Calculated properties

| formula | space group | case | functional | remark | local spin population from Voronoi analysis [electrons] |
|---|---|---|---|---|---|
| diamond cubic elemental silicon | Fd3̄m, cubic | defect pair of the vacancy and a substitutional Al atom, charge 0, spin 1/2, about C2h symmetry, nucleus: Si with 4 Si at 2.36 to 2.39 Å, 4.0 Å from the atom with the most spin, mean of 2 alike | r2SCAN on HSE06 geometries | sensitive to the k-mesh | 0.013 |
| monoclinic hafnium dioxide | - | B interstitial, charge 0, spin 1/2, about C1 symmetry, nucleus: Hf with 7 O at 2.04 to 2.23 Å, 2.97 Å from the atom with the most spin | DD-PBE0 on HSE06 geometries | this charge is never the stable one | 0.017 |